[PBE] trigermanium tetranitride, slab model of the (0001) surface, about 8 Å thick: lattice constant a = 8.157 Å, mean distance to the nearest neighbour = 1.813 Å, height between the outermost atoms = 6.862 Å
[PBE] ZrTiSi2 (Pmn21): lattice constant a = 3.729 Å, lattice constant b = 6.768 Å, lattice constant c = 5.184 Å, density = 4.957 g/cm³, mean distance to the nearest neighbour = 2.545 Å, shortest distance between two atoms = 2.442 Å
[PBEsol] Zr5Al2C3 (C2/m, No. 12), P atom occupying a C lattice site (P_C) (site 2 of 2), 1 in 9: lattice constant a = 5.784 Å, lattice constant b = 3.339 Å, lattice constant c = 17.20 Å, mean distance from the doped site to its 6 nearest neighbours = 2.450 Å, change in volume per atom = 1.953 %
[PBEsol] Pb3ZrTi2O9 (P4mm, No. 99): lattice constant a = 3.948 Å, lattice constant c = 12.64 Å